Computed values

Crystal	Space group	Method	Magnetization M [μB per atom]
tetragonal GaMg2LaSi	I4mm, No. 107	DFT-r2SCAN	0.1
monoclinic PdMnY2O6	P21/c, No. 14	r2SCAN+U	0.5